Simulation summary

Compound & System & Theory & Remark & Soft-mode share of the ionic permittivity along c \\
\hline
SrTiO3–CaTiO3 perovskite superlattice with (111) orientation & 3/1 cation-layer sequence, fully relaxed, R3 symmetry, pseudocubic axes in ascending order a ≤ b ≤ c & PBEsol & the same calculation in r2SCAN+rVV10 missed its lab check; functionals disagree on how polar it is; the cell is polar, so this may be a frozen ferroelectric's response; omits the quantum motion that keeps real SrTiO3 non-polar & 0.24 \\